Compound; Theory; Remark; Result
a-Sr0.8In0.2O1.1 in contact with 4H-SiC; r2SCAN with hybrid band edges; a learned potential made the glass; hole barrier height 2.082 eV
a-Ho0.7Ge0.3O1.65 in contact with 4H-SiC; dielectric-dependent PBE0; "a learned potential made the glass; 4f levels left out"; calculated dielectric film band gap (Eg) 5.770 eV